Calculated properties

zinc-blende GaP (F-43m), H-vacancy pair (H<sub>i</sub>–V<sub>Ga</sub>), charge -2, atom: P with 1 H at 1.42 Å and 3 Ga at 2.36 Å, 1.4 Å from the defect
functional: r²SCAN
ground-state q<sub>Bader</sub>(P): -0.08 e
change in P Bader charge relative to the perfect crystal: 0.72 e

zinc-blende InP, P-P pair (PIn–PIn), charge -2, atom: P with 3 P at 2.16 to 2.23 Å, part of the defect
functional: r²SCAN
ground-state q<sub>Bader</sub>(P): -0.08 e
change in P Bader charge relative to the perfect crystal: 0.74 e